Calculated properties

When HfIrRhNi (Pmmm) is calculated with SevenNet-l3i5 (machine-learned potential), the formation energy is -0.7 eV/atom.
We ran DFT (r2SCAN) on Sn$_2$C (I$\bar{4}$m2) and found that its formation energy is 0.7 eV/atom.